First-principles data

At the LAK level, Ti-substituted Hf site in an a-HfO2 layer stack contacted by TiN(001) electrodes (site in the amorphous HfO2 film with 6 O bonds, 8.7 Å from the electrode's outermost plane at interface 2, 8.6×10¹³ cm⁻²) (remark: one site in one model) shows a defect charge state with EF aligned to the electrode Fermi level of -1 e, a Bader charge transfer from defect to electrode, in electrons gained by the electrode of -0.45 and a Bader partial charge of Ti of 2.07 e.
According to LAK, V_O in TiN(001)/a-Ta2O5/TiN(001) with 5.2 additional O/nm² (site in the amorphous Ta2O5 film with 2 Ta bonds, 6.8 Å from the electrode's outermost plane at interface 2, 8.6×10¹³ cm⁻²) (remark: one site in one model) has a defect charge state with EF aligned to the electrode Fermi level of 2 e and a Bader charge transfer from defect to electrode, in electrons gained by the electrode of 0.61.